The Co_{i} defect in ordered Hf0.5Zr0.5O2 (Cmmm, orthorhombic) was studied in DFT-HSE06, where its r_min(Co–O), charge state q = +4 equals 1.80 Å, its r_min(Co–O), charge state q = +3 equals 1.86 Å, its r_min(Co–O), charge state q = +2 equals 1.92 Å, its r_min(Co–O), charge state q = +1 equals 2.00 Å and its r_min(Co–O), charge state q = -1 equals 1.90 Å.